Within TASK, an O vacancy near the interface of amorphous HfO2 on amorphous In2O3 (0.6 Å into the amorphous In2O3 from interface 1) (remark: one site in one model; the glass itself may hold the carrier; includes a wider rearrangement of the stack; a lower structure may be missing; the same calculation in HSE06 missed its lab check) is found to have a transition level above valence band of amorphous In2O3 (+2/0) of 1.95 eV.